Calculated properties

Task: estimate the DFT (LDA) result for Cd substituting for In in HgInAsSe (space group R3m) (1 in 7) (remark: doubtful: it includes the strain energy of another functional's geometry).
Answer: substitution energy 0.86 eV